Computed values

RbC2N2I3 [Pmmn], Se atom occupying an I lattice site (1-fold site), on 1 of 12 sublattice sites by DFT-LDA (remark: doubtful: it includes the strain energy of another functional's geometry) → substitutional energy 1.4 eV